Calculated properties

crystal & symmetry & measured & functional & rigidity modulus [GPa] & Young's modulus (Y) [GPa] & Poisson coefficient & ρ_calc [g/cm3] & bulk modulus B [GPa] & universal anisotropic index \\
\hline
tetragonal BaCa2CuSr & P4/mmm, No. 123 & - & r²SCAN & 11.9 & 29.4 & 0.23 & 2.87 & 18.4 & 0.06 \\
Fe3Co5 & Im-3m & - & r²SCAN & 112 & 284 & 0.27 & 8.49 & 202 & 0.70 \\
Ti3O5 & C2/m & density = 4.24 g/cm³ (298 K) & r2SCAN+U & 75.2 & 194 & 0.29 & 4.13 & 143 & 1.0 \\
hexagonal HfSc2Zn6 & P6/mmm, No. 191 & - & r²SCAN & 66.8 & 163 & 0.22 & 7.23 & 95.9 & 0.24 \\
V(BF4)2 & C2/c & - & r2SCAN+U & 9.5 & 23.4 & 0.23 & 2.42 & 7.8 & 11 \\
rhombohedral BPt6Sc2 & R-3m, No. 166 & - & r²SCAN & 28.5 & 82.0 & 0.44 & 15.4 & 212 & 32 \\
orthorhombic Mo6TaTi & Amm2, No. 38 & - & r²SCAN & 95.0 & 252 & 0.33 & 10.5 & 244 & 0.41 \\
monoclinic Al2BaP4Sr2 & C2/m, No. 12 & - & r2SCAN+rVV10 & 24.5 & 60.6 & 0.24 & 3.33 & 33.6 & 1.6 \\
tetragonal As3Ir4La2Ni & P-4m2, No. 115 & - & r²SCAN & 71.7 & 189 & 0.32 & 12.2 & 172 & 0.04 \\
tetragonal Ga2LaRhRu & I-4m2, No. 119 & - & r²SCAN & 39.8 & 107 & 0.34 & 8.52 & 113 & 0.66 \\
tetragonal AsBa2Cu4Sb3 & P-4m2, No. 115 & - & r²SCAN & 30.4 & 78.9 & 0.30 & 7.07 & 65.6 & 0.11 \\
monoclinic GeLa8Zn2 & C2/m, No. 12 & - & r²SCAN & 11.4 & 30.7 & 0.35 & 6.42 & 33.0 & 2.7 \\
orthorhombic As2GaPd8 & Immm, No. 71 & - & r²SCAN & 41.7 & 115 & 0.38 & 10.6 & 154 & 1.3 \\
hexagonal Ca2LaZn6 & P6/mmm, No. 191 & - & r²SCAN & 21.4 & 56.0 & 0.31 & 5.09 & 45.7 & 0.76 \\
BaMg2Zn2 & I4/mmm & - & r²SCAN & 14.2 & 37.5 & 0.32 & 4.04 & 35.1 & 2.0 \\
orthorhombic RhYZn & Pnma, No. 62 & - & r²SCAN & 31.3 & 85.6 & 0.37 & 7.62 & 109 & 0.76 \\